Calculated properties

* diamond-cubic Ge, substitutional Si impurity next to H in an interstitial position (Si_Ge–H_i), at the measured lattice, charge 0, spin 1/2, about C3v symmetry, nucleus: Ge with 4 Ge at 2.44 to 2.45 Å, 5.91 Å from the atom with the most spin, mean of 3 alike: PBEsol on HSE06 geometries (remark: this charge is never the stable one; probably depends on the cell's size; the isotropic part lacks core polarization) isotropic component of the germanium-73 hyperfine tensor -15.1 MHz, ⁷³Ge axial hyperfine parameter b (defined by A∥ = a + 2b) -0.18 MHz
* α-quartz GeO2 in P3121, P on Ge's site next to Y on Ge's site, charge +1, spin 1/2, about C1 symmetry, nucleus: Ge with 4 O at 1.74 Å, 4.42 Å from the atom with the most spin: r²SCAN on HSE06 geometries (remark: a lower, rearranged state exists; the isotropic part lacks core polarization) isotropic component of the germanium-73 hyperfine tensor 1.07 MHz, ⁷³Ge axial hyperfine parameter b (defined by A∥ = a + 2b) -0.02 MHz